{"formula": "Si: silicon with 1 As and 1 B added, and 1 Si removed, in charge state +1, structure 87adea", "xc": "Our DFT code (PBEsol)", "energy from the start [eV]": -0.45}
{"formula": "Ga4P3Sb (thickness 0.8 um, dopant conc. 1E+15 cm-3)", "xc": "VASP (PBE)", "breakdown voltage [V]": 20.1, "log10 of the tunnelling current at breakdown [A/cm²]": 1.41, "electrons' ionisation threshold [eV]": 2.01}